Simulation summary

Within DFT (r2SCAN), a vacancy of Hf next to a vacancy of O in monoclinic HfO2 (P21/c) (on the O site with 3 Hf neighbours at a mean 2.08 Å, net spin 1 μB at charge +1 and 0 μB at charge 0) (remark: such values missed their lab check) is found to have an effective vibrational quantum ħΩ at charge +1 along the generalized coordinate Q between charge states +1 and 0 of 20 meV, a Franck–Condon energy EFC in final charge state 0, from the ground-state geometry of initial charge state +1 of 1.49 eV, a Huang–Rhys factor S for relaxation in charge state 0 from the geometry of charge state +1 of 49, an effective vibrational quantum ħΩ at charge 0 along the generalized coordinate Q between charge states +1 and 0 of 26 meV and a photoluminescence linewidth at 0 K for recombination of a conduction-band electron with the defect in charge state +1 of 0.49 eV.
A substitutional Cu impurity at the Cd site in zinc-blende cadmium telluride (spin magnetic moments of 1 and 0 μB in charge states 0 and -1, respectively) was studied in hybrid DFT (HSE06) (remark: such values missed their lab check), where its effective vibrational quantum ħΩ at charge 0 along the generalized coordinate Q between charge states 0 and -1 equals 8 meV, its Franck–Condon energy EFC in final charge state -1, from the ground-state geometry of initial charge state 0 equals 0.12 eV, its Huang–Rhys factor S for relaxation in charge state -1 from the geometry of charge state 0 equals 11, its effective vibrational quantum ħΩ at charge -1 along the generalized coordinate Q between charge states 0 and -1 equals 9 meV and its photoluminescence linewidth at 0 K for recombination of a conduction-band electron with the defect in charge state 0 equals 0.09 eV.
H at an interstitial site next to a substitutional Al impurity at the Zr site in HZO (Pc) (spin magnetic moments of 1 and 0 μB in charge states +1 and 0, respectively) was studied in DD-r²SCAN (remark: the same atoms are lower as another defect; such values missed their lab check), where its effective vibrational quantum ħΩ at charge +1 along the generalized coordinate Q between charge states +1 and 0 equals 31 meV, its Franck–Condon energy EFC in final charge state 0, from the ground-state geometry of initial charge state +1 equals 1.48 eV, its Huang–Rhys factor S for relaxation in charge state 0 from the geometry of charge state +1 equals 38, its effective vibrational quantum ħΩ at charge 0 along the generalized coordinate Q between charge states +1 and 0 equals 34 meV and its photoluminescence linewidth at 0 K for recombination of a conduction-band electron with the defect in charge state +1 equals 0.58 eV.
Ga on Zn's site next to Zn on Ga's site in InGaZnO4 (P2/m) (with its cations ordered, net spin 1 μB at charge +1 and 0 μB at charge 0, in a metastable form at charge 0) was studied in DFT (r2SCAN) (remark: one charge would lose its carrier to a band; such values missed their lab check), where its effective vibrational quantum ħΩ at charge +1 along the generalized coordinate Q between charge states +1 and 0 equals 28 meV, its Franck–Condon energy EFC in final charge state 0, from the ground-state geometry of initial charge state +1 equals 0.41 eV, its Huang–Rhys factor S for relaxation in charge state 0 from the geometry of charge state +1 equals 7.9, its effective vibrational quantum ħΩ at charge 0 along the generalized coordinate Q between charge states +1 and 0 equals 34 meV and its photoluminescence linewidth at 0 K for recombination of a conduction-band electron with the defect in charge state +1 equals 0.37 eV.